DFT results

r2SCAN predicts that Ti on C's site in Si2CN4 (space group Aea2) has a shortest Ti–N bond length, q = -1 of 1.78 Å, a displacement of Ti from the lattice site in charge state -1 of 1.16 Å, a shortest Ti–N bond length, q = -2 of 1.77 Å, a displacement of Ti from the lattice site in charge state -2 of 1.27 Å, a shortest Ti–N bond length, q = -3 of 1.84 Å and a displacement of Ti from the lattice site in charge state -3 of 1.14 Å.